Relaxed structures from a DFT study of Bi on Zn's site in ZnO (P63mc)

They can include metastable forms and reference structures, such as a clean host or a free molecule. Learned potentials proposed many of the starting structures, and made any amorphous part.

A periodic cell (BiO70Zn69, charge +1), relaxed in HSE06:
140
Lattice="0 11.2078 -5.2115 8.0885 -8.4059 -5.2115 -8.0885 -8.4059 -5.2115" pbc="T T T"
O -0.171 -9.234 -13.736
O 0.002 -3.736 -13.661
Zn -0.046 -7.373 -13.019
Zn 1.618 -4.66 -13.029
Zn -1.626 -4.639 -13.021
Zn -3.22 -1.863 -13.049
Zn -0.006 -1.881 -13.003
Zn 3.242 -1.881 -13.003
O 0.01 -13.072 -11.063
O -1.599 -10.271 -11.058
O -3.219 -7.482 -11.058
O 0.004 -7.48 -11.053
O 3.231 -7.48 -11.053
O 1.618 -4.681 -11.053
O -3.207 -1.878 -11.068
O -4.849 0.971 -11.074
O -1.608 -4.671 -11.044
O 0.006 -1.88 -11.036
O 3.23 -1.88 -11.036
O -1.62 0.93 -11.035
O 1.618 0.931 -11.04
O 4.856 0.93 -11.035
O 1.617 -10.272 -10.838
Zn -4.795 -0.895 -10.533
Zn -0.005 -14.951 -10.425
Zn -1.61 -12.141 -10.422
Zn -1.62 -6.532 -10.418
Zn 1.618 -6.537 -10.408
Zn -3.226 -3.739 -10.43
Zn 0.009 -3.743 -10.411
Zn 3.226 -3.743 -10.411
Zn -1.599 -0.935 -10.418
Zn 1.618 -0.934 -10.418
Zn 4.835 -0.935 -10.418
Zn -6.471 1.883 -10.434
Zn -3.225 1.886 -10.426
Zn 0.003 1.869 -10.427
Zn 3.233 1.869 -10.427
Zn 6.461 1.886 -10.426
Zn 1.617 -12.213 -10.336
Zn -0.058 -9.301 -10.328
O -3.217 -9.358 -8.457
O -4.833 -6.599 -8.463
O -6.472 -3.959 -8.536
O -4.68 -0.826 -8.526
O -3.202 1.911 -8.451
O 0.005 1.871 -8.451
O 3.23 1.87 -8.45
O 6.438 1.91 -8.451
O -1.619 4.684 -8.454
O 4.855 4.684 -8.454
O 1.618 -12.155 -8.392
O -1.601 -12.142 -8.45
O -0.01 -9.326 -8.383
O 3.245 -9.326 -8.383
O -1.61 -6.534 -8.442
O 1.618 -6.537 -8.436
O 4.845 -6.534 -8.442
O -3.246 -3.732 -8.442
O 0.004 -3.742 -8.435
O 3.231 -3.742 -8.434
O 6.48 -3.733 -8.442
O -1.57 -0.925 -8.444
O 1.618 -0.932 -8.441
O 4.806 -0.926 -8.444
O -6.471 1.861 -8.447
O -4.856 4.67 -8.45
O 1.618 4.681 -8.406
Zn -4.851 -10.256 -7.845
Zn -1.62 -10.29 -7.792
Zn 1.618 -10.275 -7.803
Zn 4.856 -10.29 -7.792
Zn -3.209 -7.501 -7.823
Zn 0.004 -7.451 -7.782
Zn 3.231 -7.451 -7.782
Zn -4.795 -4.77 -7.82
Zn -1.61 -4.67 -7.813
Zn 1.618 -4.674 -7.797
Zn 4.845 -4.671 -7.813
Bi -6.47 -1.879 -7.837
Zn -3.135 -1.874 -7.812
Zn 0.027 -1.878 -7.808
Zn 3.209 -1.878 -7.808
Zn 6.371 -1.875 -7.812
Zn -1.605 0.943 -7.824
Zn 1.618 0.936 -7.828
Zn 4.841 0.943 -7.824
Zn -4.806 1.034 -7.808
Zn -0.016 3.732 -7.844
Zn 3.252 3.732 -7.843
Zn -3.227 3.768 -7.809
Zn -1.633 6.543 -7.837
Zn 1.618 6.544 -7.793
O -4.863 -4.666 -5.852
O -0.031 3.716 -5.861
O 3.266 3.716 -5.861
O -1.646 6.527 -5.856
O -0.003 9.376 -5.862
O -6.471 -7.46 -5.846
O -3.231 -7.461 -5.849
O 0.004 -7.461 -5.812
O 3.232 -7.461 -5.812
O 6.467 -7.461 -5.849
O -1.623 -4.657 -5.836
O 1.618 -4.669 -5.819
O 4.858 -4.657 -5.836
O -3.254 -1.865 -5.846
O -0.002 -1.876 -5.83
O 3.238 -1.876 -5.83
O -1.635 0.924 -5.846
O 1.618 0.932 -5.849
O -3.245 3.735 -5.833
O 1.618 6.539 -5.762
Zn 1.618 4.597 -5.329
Zn -0.057 7.511 -5.321
Zn -4.848 -6.545 -5.213
Zn -1.621 -6.527 -5.216
Zn 1.618 -6.53 -5.179
Zn 4.856 -6.527 -5.216
Zn -3.243 -3.735 -5.211
Zn 0.001 -3.739 -5.195
Zn 3.235 -3.739 -5.195
Zn -1.617 -0.939 -5.219
Zn 1.618 -0.933 -5.225
Zn 4.852 -0.939 -5.219
Zn -0.008 1.846 -5.23
Zn 3.244 1.846 -5.23
Zn -3.233 1.873 -5.206
Zn -1.627 4.666 -5.218
Zn -4.795 -0.896 -5.116
O -0.02 1.807 -3.252
O -3.252 -3.736 -3.239
O 0.003 -3.736 -3.207
O 3.233 -3.736 -3.207
O -1.636 -0.952 -3.245
O 1.618 -0.938 -3.249
Zn -0.002 -1.85 -2.633
Zn -1.645 0.904 -2.612
Zn 1.618 0.92 -2.615
Zn -0.059 3.635 -2.608

A periodic cell (BiO70Zn69, charge +3), relaxed in HSE06:
140
Lattice="0 11.2078 -5.2115 8.0885 -8.4059 -5.2115 -8.0885 -8.4059 -5.2115" pbc="T T T"
O 0.01 -9.348 -13.653
O -0.008 -3.726 -13.638
Zn -0.061 -7.512 -13.019
Zn -1.626 -4.663 -13
Zn 1.618 -4.589 -13.014
Zn -3.209 -1.891 -13.05
Zn 0.005 -1.841 -12.986
Zn 3.231 -1.841 -12.986
O 0.002 -13.034 -11.068
O 0.017 -7.466 -11.083
O 3.218 -7.466 -11.083
O 1.618 -4.691 -11.078
O -3.202 -1.888 -11.072
O -1.589 0.917 -11.064
O 4.825 0.917 -11.065
O -1.608 -10.254 -11.047
O 1.618 -10.266 -11.046
O -3.226 -7.461 -11.048
O -1.601 -4.681 -11.042
O 0.018 -1.876 -11.014
O 3.218 -1.876 -11.015
O -4.742 0.868 -10.995
O 1.618 0.909 -11.032
Bi -6.471 1.872 -10.712
Zn -0.127 -14.811 -10.361
Zn -1.624 -12.11 -10.422
Zn 1.618 -12.117 -10.401
Zn 0.013 -9.33 -10.416
Zn -1.598 -6.542 -10.419
Zn 1.617 -6.541 -10.408
Zn -3.21 -3.758 -10.425
Zn 0.01 -3.75 -10.415
Zn 3.225 -3.749 -10.415
Zn -4.81 -1.108 -10.375
Zn -1.601 -0.945 -10.419
Zn 1.618 -0.938 -10.361
Zn 4.836 -0.944 -10.419
Zn -3.069 1.918 -10.371
Zn 0.024 1.868 -10.428
Zn 3.211 1.868 -10.428
Zn 6.304 1.918 -10.371
O -6.471 1.872 -8.639
O -4.835 -6.525 -8.452
O -6.471 -3.734 -8.468
O -3.228 -3.727 -8.453
O 6.463 -3.727 -8.453
O -1.631 4.661 -8.464
O 1.618 4.663 -8.451
O 4.866 4.661 -8.464
O -1.61 -12.141 -8.446
O 1.618 -12.147 -8.433
O -3.22 -9.327 -8.445
O 0.013 -9.334 -8.446
O 3.222 -9.334 -8.446
O -1.609 -6.542 -8.446
O 1.618 -6.538 -8.448
O 4.844 -6.543 -8.447
O 0.002 -3.747 -8.439
O 3.234 -3.747 -8.439
O -4.863 -0.942 -8.441
O -1.633 -0.925 -8.441
O 4.869 -0.925 -8.441
O -3.238 1.877 -8.437
O -0.011 1.876 -8.447
O 3.246 1.876 -8.447
O 6.474 1.877 -8.437
O -4.845 4.68 -8.427
O 1.618 -0.93 -8.34
Zn -4.74 -10.342 -7.922
Zn -1.582 -10.276 -7.831
Zn 1.618 -10.278 -7.804
Zn 4.817 -10.276 -7.832
Zn -3.214 -7.456 -7.825
Zn 0.01 -7.472 -7.815
Zn 3.226 -7.472 -7.815
Zn -1.62 -4.677 -7.826
Zn 1.618 -4.68 -7.816
Zn 4.856 -4.677 -7.826
Zn -4.845 -4.635 -7.832
Zn -6.471 -1.889 -7.789
Zn -3.23 -1.877 -7.802
Zn -0.045 -1.895 -7.848
Zn 3.281 -1.895 -7.848
Zn 6.465 -1.877 -7.802
Zn -4.793 0.894 -7.807
Zn -1.607 0.934 -7.806
Zn 4.842 0.934 -7.806
Zn 1.618 0.992 -7.847
Zn -3.227 3.743 -7.788
Zn -0.008 3.747 -7.832
Zn 3.243 3.747 -7.832
Zn -1.645 6.515 -7.839
Zn 1.618 6.512 -7.836
O -4.856 -4.628 -5.857
O -0.009 3.754 -5.852
O 3.244 3.754 -5.852
O -1.651 6.518 -5.861
O 1.618 6.558 -5.851
O -3.259 -7.479 -5.841
O -0.003 -7.478 -5.84
O 3.239 -7.478 -5.84
O 6.494 -7.479 -5.842
O -6.471 -7.336 -5.781
O -1.636 -4.67 -5.845
O 1.618 -4.679 -5.838
O 4.871 -4.67 -5.845
O -0.02 -1.876 -5.811
O 3.256 -1.876 -5.81
O -3.245 -1.848 -5.835
O -1.627 0.945 -5.836
O 1.618 0.963 -5.81
O -3.252 3.725 -5.83
O -0.112 9.274 -5.785
Zn 1.618 -0.929 -5.66
Zn 1.618 -6.551 -5.218
Zn -1.601 -6.53 -5.226
Zn 4.836 -6.531 -5.226
Zn -0.005 -3.773 -5.239
Zn 3.241 -3.773 -5.238
Zn -3.229 -3.704 -5.211
Zn -4.867 -0.924 -5.204
Zn -1.646 -0.91 -5.225
Zn 4.882 -0.91 -5.224
Zn -3.256 1.864 -5.207
Zn -0.031 1.899 -5.233
Zn 3.267 1.898 -5.233
Zn -1.643 4.648 -5.214
Zn 1.618 4.651 -5.231
Zn -0.043 7.298 -5.164
Zn -4.727 -6.405 -5.149
O -0.001 -3.757 -3.244
O 3.236 -3.757 -3.244
O -3.244 -3.735 -3.235
O -1.633 -0.921 -3.234
O -0.018 1.881 -3.241
Zn -0.113 -1.936 -2.711
Zn 1.618 1.071 -2.709
Zn -1.639 0.949 -2.614
Zn -0.008 3.771 -2.621
O 1.618 -0.931 -2.482

A periodic cell (BiO70Zn69, charge +2, net moment 1 μB), relaxed in HSE06:
140
Lattice="0 11.2078 -5.2115 8.0885 -8.4059 -5.2115 -8.0885 -8.4059 -5.2115" pbc="T T T"
O 0.004 -9.331 -13.676
O 0.008 -3.741 -13.667
Zn -3.211 -1.89 -13.05
Zn -0.079 -7.522 -12.956
Zn -1.613 -4.671 -13.015
Zn 0.003 -1.854 -13.015
Zn 3.232 -1.854 -13.015
Zn 1.618 -4.573 -12.945
O -0.002 -13.029 -11.075
O -1.607 -10.255 -11.062
O 1.618 -10.258 -11.062
O -3.22 -7.457 -11.056
O -3.194 -1.891 -11.07
O -4.731 0.864 -11.107
O -1.58 0.912 -11.056
O 4.816 0.912 -11.056
O 0.005 -7.472 -11.027
O 3.23 -7.472 -11.027
O -1.594 -4.68 -11.05
O 1.618 -4.672 -11.016
O 0.014 -1.883 -11.046
O 3.221 -1.883 -11.046
O 1.618 0.911 -11.043
Bi -6.471 1.873 -10.496
Zn -0.09 -14.831 -10.406
Zn -1.627 -12.11 -10.429
Zn 1.618 -12.114 -10.423
Zn 0.008 -9.345 -10.402
Zn -1.612 -6.533 -10.398
Zn 1.618 -6.539 -10.391
Zn -3.212 -3.76 -10.433
Zn -0.003 -3.732 -10.385
Zn 3.238 -3.732 -10.385
Zn -4.805 -1.067 -10.417
Zn -1.589 -0.951 -10.412
Zn 4.825 -0.951 -10.412
Zn 1.618 -0.945 -10.393
Zn -3.101 1.894 -10.408
Zn 0.03 1.862 -10.412
Zn 3.206 1.862 -10.412
Zn 6.336 1.895 -10.408
O -1.609 -12.144 -8.454
O 1.618 -12.149 -8.452
O -3.204 -9.327 -8.454
O -4.828 -6.515 -8.464
O -6.471 -3.722 -8.47
O -3.228 -3.726 -8.459
O 6.463 -3.726 -8.46
O -4.857 -0.926 -8.464
O -3.248 1.866 -8.457
O 6.483 1.866 -8.457
O -4.861 4.665 -8.455
O -1.635 4.653 -8.458
O 4.87 4.653 -8.458
O 0.012 -9.34 -8.437
O 3.224 -9.34 -8.437
O -1.609 -6.534 -8.429
O 1.618 -6.536 -8.427
O 4.844 -6.534 -8.43
O 0 -3.724 -8.415
O 3.236 -3.725 -8.416
O -1.614 -0.931 -8.435
O 1.618 -0.933 -8.412
O 4.85 -0.931 -8.435
O -6.471 1.871 -8.382
O 0.004 1.864 -8.434
O 3.232 1.864 -8.434
O 1.618 4.662 -8.449
Zn -4.788 -10.311 -7.971
Zn -1.592 -10.281 -7.823
Zn 1.618 -10.284 -7.805
Zn 4.827 -10.281 -7.824
Zn -3.223 -7.461 -7.829
Zn 0.006 -7.476 -7.807
Zn 3.23 -7.476 -7.807
Zn -1.619 -4.665 -7.816
Zn 1.618 -4.67 -7.812
Zn 4.855 -4.665 -7.816
Zn -4.848 -4.64 -7.843
Zn -6.471 -1.871 -7.815
Zn -3.225 -1.873 -7.821
Zn 0.002 -1.861 -7.786
Zn 3.234 -1.861 -7.786
Zn 6.46 -1.873 -7.821
Zn -1.607 0.935 -7.817
Zn 1.618 0.934 -7.794
Zn 4.843 0.935 -7.817
Zn -3.24 3.735 -7.804
Zn -0.004 3.738 -7.834
Zn 3.24 3.738 -7.834
Zn -1.642 6.516 -7.839
Zn 1.618 6.521 -7.842
Zn -4.774 0.885 -7.744
O -6.471 -7.324 -5.897
O -4.852 -4.623 -5.864
O -3.246 -1.849 -5.85
O -0.007 3.752 -5.854
O 3.243 3.752 -5.854
O -1.659 6.515 -5.859
O 1.618 6.557 -5.852
O -0.123 9.269 -5.896
O -3.254 -7.479 -5.842
O -0.004 -7.483 -5.83
O 3.239 -7.483 -5.83
O 6.49 -7.48 -5.843
O -1.633 -4.673 -5.839
O 1.618 -4.68 -5.835
O 4.869 -4.673 -5.839
O 0 -1.862 -5.79
O 3.236 -1.862 -5.79
O -1.632 0.949 -5.845
O 1.618 0.936 -5.797
O -3.259 3.726 -5.839
Zn -1.607 -6.535 -5.222
Zn 1.618 -6.548 -5.216
Zn 4.842 -6.535 -5.222
Zn -4.763 -6.425 -5.195
Zn -0.004 -3.759 -5.239
Zn 3.239 -3.759 -5.238
Zn -3.227 -3.705 -5.218
Zn -4.861 -0.939 -5.191
Zn -1.639 -0.914 -5.232
Zn 1.618 -0.93 -5.197
Zn 4.875 -0.913 -5.232
Zn -3.241 1.873 -5.187
Zn -0.02 1.888 -5.243
Zn 3.255 1.888 -5.243
Zn -1.641 4.646 -5.222
Zn 1.618 4.658 -5.236
Zn -0.048 7.339 -5.205
O -0.024 1.891 -3.252
O -0.01 -3.768 -3.247
O 3.245 -3.768 -3.247
O -3.245 -3.738 -3.243
O -1.649 -0.921 -3.243
O 1.618 -0.932 -3.123
Zn -0.065 -1.906 -2.76
Zn 1.618 1.011 -2.761
Zn -1.629 0.945 -2.618
Zn -0.005 3.766 -2.631

A periodic cell (BiO70Zn69, charge +1), relaxed in HSE06:
140
Lattice="0 11.2078 -5.2115 8.0885 -8.4059 -5.2115 -8.0885 -8.4059 -5.2115" pbc="T T T"
O 0 -9.331 -13.671
O 0.012 -3.739 -13.663
Zn -1.607 -4.676 -13.024
Zn -3.22 -1.887 -13.045
Zn 0.001 -1.86 -13.022
Zn 3.234 -1.859 -13.021
Zn -0.058 -7.511 -12.939
Zn 1.618 -4.599 -12.932
O -0.013 -13.018 -11.068
O -1.614 -10.257 -11.063
O 1.618 -10.259 -11.061
O -3.227 -7.458 -11.063
O -1.597 -4.686 -11.052
O -3.192 -1.907 -11.067
O -4.678 0.83 -11.137
O -1.57 0.918 -11.052
O 4.804 0.918 -11.052
O -0.009 -7.482 -10.996
O 3.245 -7.482 -10.996
O 1.618 -4.659 -10.987
O 0.011 -1.88 -11.049
O 3.224 -1.88 -11.049
O 1.618 0.915 -11.042
Zn -0.055 -14.844 -10.418
Zn -1.634 -12.112 -10.423
Zn 1.618 -12.121 -10.428
Zn 0.004 -9.355 -10.398
Zn -1.622 -6.537 -10.393
Zn 1.618 -6.542 -10.407
Zn -3.217 -3.766 -10.431
Zn -0.01 -3.73 -10.388
Zn 3.246 -3.73 -10.388
Zn -4.801 -1.032 -10.427
Zn -1.598 -0.947 -10.421
Zn 1.618 -0.944 -10.404
Zn 4.834 -0.947 -10.421
Bi -6.472 1.874 -10.446
Zn -3.133 1.872 -10.42
Zn 0.028 1.869 -10.414
Zn 3.207 1.869 -10.413
Zn 6.368 1.871 -10.42
O 1.618 -12.148 -8.452
O -3.206 -9.325 -8.465
O -4.828 -6.514 -8.473
O -6.471 -3.724 -8.462
O -3.229 -3.729 -8.457
O 6.465 -3.729 -8.456
O -4.854 -0.925 -8.46
O -3.249 1.861 -8.454
O 6.485 1.861 -8.454
O -4.864 4.667 -8.451
O -1.634 4.652 -8.455
O 4.869 4.652 -8.455
O -1.614 -12.142 -8.448
O 0.009 -9.345 -8.43
O 3.226 -9.345 -8.43
O -1.615 -6.535 -8.423
O 1.618 -6.539 -8.43
O 4.851 -6.535 -8.423
O -0.005 -3.726 -8.416
O 3.241 -3.726 -8.416
O -1.615 -0.931 -8.442
O 1.618 -0.934 -8.424
O 4.85 -0.931 -8.441
O 0.004 1.867 -8.435
O 3.231 1.867 -8.435
O 1.618 4.665 -8.45
O -6.471 1.869 -8.236
Zn -4.794 -10.31 -7.932
Zn -1.603 -10.278 -7.816
Zn 1.618 -10.286 -7.803
Zn 4.839 -10.278 -7.816
Zn -3.234 -7.466 -7.821
Zn 0.005 -7.476 -7.812
Zn 3.231 -7.476 -7.812
Zn -1.622 -4.667 -7.812
Zn 1.618 -4.671 -7.824
Zn 4.858 -4.667 -7.811
Zn -4.85 -4.648 -7.834
Zn -6.471 -1.864 -7.82
Zn -3.229 -1.871 -7.825
Zn 0.001 -1.86 -7.795
Zn 3.235 -1.86 -7.795
Zn 6.465 -1.871 -7.825
Zn -1.613 0.937 -7.825
Zn 1.618 0.932 -7.802
Zn 4.849 0.936 -7.825
Zn -3.245 3.73 -7.813
Zn -0.003 3.74 -7.832
Zn 3.239 3.74 -7.832
Zn -1.633 6.518 -7.833
Zn 1.618 6.528 -7.833
Zn -4.795 0.895 -7.728
O -6.47 -7.256 -5.927
O -4.84 -4.612 -5.857
O -3.239 -1.851 -5.852
O -1.626 0.947 -5.851
O -0.002 3.748 -5.853
O 3.237 3.748 -5.853
O -1.661 6.498 -5.855
O -0.177 9.233 -5.927
O -3.254 -7.479 -5.836
O -0.002 -7.477 -5.832
O 3.237 -7.477 -5.832
O 6.49 -7.479 -5.836
O -1.628 -4.674 -5.837
O 1.618 -4.677 -5.846
O 4.864 -4.674 -5.836
O 0.001 -1.862 -5.807
O 3.235 -1.862 -5.806
O 1.618 0.932 -5.813
O -3.256 3.72 -5.84
O 1.618 6.553 -5.846
Zn -1.615 -6.54 -5.22
Zn 1.618 -6.54 -5.218
Zn 4.851 -6.54 -5.22
Zn -4.797 -6.438 -5.206
Zn 0 -3.753 -5.239
Zn 3.236 -3.753 -5.239
Zn -3.219 -3.706 -5.212
Zn -4.857 -0.949 -5.187
Zn -1.631 -0.915 -5.234
Zn 1.618 -0.932 -5.191
Zn 4.867 -0.914 -5.233
Zn -3.23 1.869 -5.182
Zn -0.012 1.883 -5.242
Zn 3.247 1.883 -5.242
Zn -1.636 4.64 -5.22
Zn 1.618 4.666 -5.228
Zn -0.053 7.373 -5.216
O -0.007 -3.771 -3.257
O 3.242 -3.77 -3.257
O -1.647 -0.919 -3.254
O -0.025 1.891 -3.261
O -3.239 -3.736 -3.236
O 1.618 -0.932 -3.161
Zn -0.059 -1.904 -2.721
Zn 1.618 1.006 -2.72
Zn -1.619 0.94 -2.61
Zn -0.003 3.758 -2.622
